DFT results

initially bare Si0.5Ge0.5(100), with buckled dimers (p(2×2)), after adsorbing 6.5 F per nm², 1.23 nm² cell | HSE06//r2SCAN+rVV10 (remark: a rebuilt layer, which a real surface needn't reach; one random arrangement of the alloy; r2SCAN+rVV10 missed its lab check on level shifts) | E<sub>HOMO</sub> of the slab's top half (vs. vacuum level): -6.16 eV | lowest unoccupied state in the upper half of the slab, referenced to the vacuum level: -5.06 eV
non-crystalline InGaZnO<sub>4</sub>, In atom (bonded to 6 O; 3.29 Å from the defect) at interstitial H (charge -1; as H on metal; nearest metals Ga at 1.7 Å, Zn at 1.7 Å, Ga at 3.0 Å, In at 3.3 Å and Ga at 3.4 Å) | HSE06 on r2SCAN geometries (remark: such values missed their lab check, which had only other elements; a learned potential made the glass; the structure isn't a minimum in HSE06; usually not the lowest form at this charge) | C_Q (e²qQ/h) of ¹¹⁵In: 129 MHz
non-crystalline In–Ga–Zn oxide with [In]:[Ga]:[Zn] = 1:1:2, O atom (bonded to 1 In, 1 Ga and 1 Zn; 2.62 Å from the defect) at interstitial H (charge -1; as a hydroxyl; nearest metals In at 2.5 Å, In at 2.6 Å, In at 2.8 Å, Zn at 2.8 Å and Ga at 3.0 Å) | LAK on r2SCAN geometries (remark: such values missed their lab check; a learned potential made the glass; metals trap two of the electrons, and in HSE06 such forms are almost never as stable as charge +1; includes a lasting rearrangement of the glass) | ¹⁷O quadrupolar coupling constant C_Q: 5.29 MHz
Co–H bond cleavage on electron attachment to gas-phase CoH giving H⁻ and neutral Co | CCSD(T)//ωB97X-D3(BJ) (remark: not checked against measurements; spin-contaminated) | thermochemical threshold E<sub>th</sub>(0 K): 1.98 eV
bare W(110), reaction HfCp(NMe2)3 → C11H22HfN3* + H* (by C-H scission; HfCp(NMe2)3 = (cyclopentadienyl)tris(dimethylamido)hafnium) at a full inhibitor layer of 2,2,6,6-tetramethyl-3,5-heptanedione (enol) (bound by Hthd → C11H19O2* + ½ H2; 1.3 per nm²), 1.48 nm² cell | optB88-vdW//r2SCAN+rVV10 (remark: not checked against measurements; a product has no bond to the surface, and might desorb) | energy of the adsorbed products relative to the separated reactants: -0.15 eV
gas-phase dissociative ionization e⁻ + Nb(NtBu)H2 → NbH2 + NtBu⁺ (rearranged) + 2 e⁻ | PBE0-D3(BJ)//ωB97X-D3(BJ) (remark: not checked against measurements) | thermochemical threshold E<sub>th</sub>(0 K): 11.41 eV
Pbcn-phase HfO<sub>2</sub> supercell with 6.25 Y and 3.12 Ce substituents per 100 cation sites and 1.56 charge-compensating vacancies per 100 O sites, 0 GPa, Hf<sub>29</sub>Y<sub>2</sub>CeO<sub>63</sub> quasirandom supercell, single configuration | r2SCAN | smallest pseudocubic lattice constant: 4.970 Å | pseudocubic lattice parameter b<sub>pc</sub>, with a<sub>pc</sub> ≤ b<sub>pc</sub> ≤ c<sub>pc</sub>: 5.243 Å | longest pseudocubic lattice parameter: 5.714 Å
an extra Si atom in amorphous Ta2N, relaxed from the largest voids, mean over sites | r2SCAN (remark: not checked against measurements; a learned potential made the glass; the glass settled further at some sites) | solution energy with bulk silicon as the reference state: -0.38 eV
Zr2Ni2Sn in P42/mnm, r2SCAN structure | PBEsol + Boltzmann transport with a constant mean free path (remark: the same calculation in r2SCAN missed its lab check; the mean Hall coefficient's sign depends on the scattering that is assumed) | ordinary R<sub>H</sub> at 295 K (H ∥ a, low-field limit, negative if electron-like): -3.71 ×10⁻¹⁰ m³/C | low-field ordinary R<sub>H</sub> (295 K, H ∥ c): 9.20 ×10⁻¹⁰ m³/C | 295 K ordinary Hall coeff. (low field, avg. over directions, − for electrons, + for holes): 0.594 ×10⁻¹⁰ m³/C
bare Mo(110) surface, reaction SiMe3(NEt2) → C7H18NSi* + H* (by C-H scission; SiMe3(NEt2) = (diethylamino)trimethylsilane), lateral cell area 1.12 nm², under 10 Pa of gas | transition-state theory on r2SCAN+rVV10 (remark: this method missed its lab check on sticking probabilities) | Arrhenius activation energy referenced to the adsorbed state at 250 °C: 0.31 eV | log₁₀ of the Arrhenius prefactor for the surface reaction starting from the adsorbed state, in s⁻¹, at 250 °C: 12.7 | log10 of the first-order rate constant for reaction of the adsorbed species, in s⁻¹, at 250 °C: 9.8 | log10 of the backward rate constant (s⁻¹) at 250 °C: 3.0 | lg of the reactive collision probability at the surface at 250 °C: 0.0
the aqueous cleavage of the Si-Si bond of SiH(GeH3)2-SiH3 (a cluster model of SiGe) by water, 3 further explicit waters, in pure water, direct path with no adduct | PBE0-D3(BJ)/SMD//B3LYP-D4 (remark: this method missed its lab check; in ωB97M-V/SMD it lies below a neighboring minimum, so is no barrier from that side) | ΔG‡ of TS2 (3 H transfers) measured from the separated reactants at 25 °C: 123.0 kJ mol⁻¹
Hf(OMe)4 adsorbed on hydroxylated monoclinic HfO2(-111), with 2.3 terminal OH and 2.3 bridging OH per nm², associative (non-dissociative) adsorption at 0.76 nm⁻² | RPBE-D3//r2SCAN+rVV10 (remark: not checked against measurements; counts from the monomer, though the vapour can be largely dimers; a bond of the surface opens) | electronic adsorption energy ΔE<sub>ads</sub>, exothermic negative: -3.28 eV